compound & space group & case & theory & remark & result & experiment \\
\hline
BaGe3Te4 & Pm & - & revTPSS & - & onset of strong absorption (10 per μm) 1.154 eV; reflectance at 589 nm 46.41 %; refractive index at 589 nm 4.215; extinction coefficient at 589 nm 2.065; refractive index at 193 nm 1.125; extinction coefficient at 193 nm 1.906 & - \\
post-perovskite MgGeO3 & Cmcm & - & RS-DDH & - & onset of strong absorption (10 per μm) 6.648 eV; reflectance at 589 nm 8.176 %; refractive index at 589 nm 1.801; extinction coefficient at 589 nm 0.000; refractive index at 193 nm 2.055; extinction coefficient at 193 nm 0.129 & MgGeO3 (phase not stated): refractive index 1.741 (at 589 nm, least principal value) \\
K3Ag3SbAs & R3m & at 3 GPa & GW (G₀W₀@HSE06) & - & onset of strong absorption (10 per μm) 2.282 eV; reflectance at 589 nm 31.44 %; refractive index at 589 nm 3.515; extinction coefficient at 589 nm 0.349; refractive index at 193 nm 1.154; extinction coefficient at 193 nm 1.555 & - \\
PbTe & P63/mmc & +2% uniaxial strain along [0001] & TASK & - & onset of strong absorption (10 per μm) 2.305 eV; reflectance at 589 nm 43.05 %; refractive index at 589 nm 4.814; extinction coefficient at 589 nm 0.080; refractive index at 193 nm 0.671; extinction coefficient at 193 nm 2.175 & unstrained PbTe (Fm-3m): refractive index 5.67 (n_infinity, electronic long-wavelength limit) \\
ordered Cd0.5Mg0.5Se & Pmmn & on the lattice of PbMgSe2 & hybrid DFT (HSE06) & doubtful & onset of strong absorption (10 per μm) 2.351 eV; extinction coefficient at 589 nm 0.369 & - \\
HfO3 & Cmcm & +0.5% biaxial strain in the (010) plane & HSE06+D3(BJ) & - & onset of strong absorption (10 per μm) 7.984 eV; reflectance at 589 nm 9.588 %; refractive index at 589 nm 1.897; extinction coefficient at 589 nm 0.000; refractive index at 193 nm 2.184; extinction coefficient at 193 nm 0.022 & - \\
CuAu-ordered CuInS2 & - & +0.8% biaxial strain in the (001) plane & PBE0 & - & onset of strong absorption (10 per μm) 2.504 eV; reflectance at 589 nm 22.42 %; refractive index at 589 nm 2.748; extinction coefficient at 589 nm 0.347; refractive index at 193 nm 2.418; extinction coefficient at 193 nm 1.502 & unstrained CuInS2 (chalcopyrite, I-42d): refractive index 2.6 \\
4H-ZnS & - & - & evGW@r2SCAN & - & onset of strong absorption (10 per μm) 5.221 eV; reflectance at 589 nm 15.04 %; refractive index at 589 nm 2.267; extinction coefficient at 589 nm 0.000; refractive index at 193 nm 3.135; extinction coefficient at 193 nm 0.878 & ZnS (phase not stated): refractive index 2.26 (below the gap) \\
InSiTe3 & P-31m & +4.5% shear strain between [11-20] and [1-100] & HSE03 & - & onset of strong absorption (10 per μm) 1.711 eV; reflectance at 589 nm 36.07 %; refractive index at 589 nm 3.793; extinction coefficient at 589 nm 0.871; refractive index at 193 nm 1.577; extinction coefficient at 193 nm 2.631 & - \\
YAlO2S & P4mm & -3.6% biaxial strain in the (001) plane & TASK & - & onset of strong absorption (10 per μm) 5.615 eV; reflectance at 589 nm 11.29 %; refractive index at 589 nm 2.012; extinction coefficient at 589 nm 0.000; refractive index at 193 nm 2.598; extinction coefficient at 193 nm 0.327 & - \\
MgPb3S3Se & R3m & +1.5% biaxial strain in the (0001) plane & TASK & - & onset of strong absorption (10 per μm) 3.087 eV; reflectance at 589 nm 28.61 %; refractive index at 589 nm 3.300; extinction coefficient at 589 nm 0.036; refractive index at 193 nm 1.143; extinction coefficient at 193 nm 1.821 & - \\
B6NP5 & Pmm2 & +3% biaxial strain in the (001) plane, other dimensions held & TASK & - & onset of strong absorption (10 per μm) 3.789 eV; reflectance at 589 nm 25.45 %; refractive index at 589 nm 3.036; extinction coefficient at 589 nm 0.037; refractive index at 193 nm 4.344; extinction coefficient at 193 nm 2.299 & - \\
P & Pa-3 & - & r2SCAN+rVV10 & - & onset of strong absorption (10 per μm) 2.561 eV; reflectance at 589 nm 23.54 %; refractive index at 589 nm 2.875; extinction coefficient at 589 nm 0.155; refractive index at 193 nm 1.824; extinction coefficient at 193 nm 0.000 & P (white (yellow), I-43m): refractive index 2.144 \\
Zr2HfS2Se4 & P3m1 & -0.75% biaxial strain in the (0001) plane & rev-vdW-DF2 & - & onset of strong absorption (10 per μm) 1.228 eV; reflectance at 589 nm 45.66 %; refractive index at 589 nm 3.170; extinction coefficient at 589 nm 2.438; refractive index at 193 nm 1.655; extinction coefficient at 193 nm 1.831 & - \\
PO2 & Im-3 & - & HSE06+D3(BJ) & - & onset of strong absorption (10 per μm) 5.688 eV; reflectance at 589 nm 8.269 %; refractive index at 589 nm 1.807; extinction coefficient at 589 nm 0.000; refractive index at 193 nm 2.073; extinction coefficient at 193 nm 1.310 & - \\
RbMgBiCl6 & P312 & at 3 GPa & r2SCAN0 & - & onset of strong absorption (10 per μm) 6.063 eV; reflectance at 589 nm 8.272 %; refractive index at 589 nm 1.808; extinction coefficient at 589 nm 0.000; refractive index at 193 nm 2.729; extinction coefficient at 193 nm 0.843 & - \\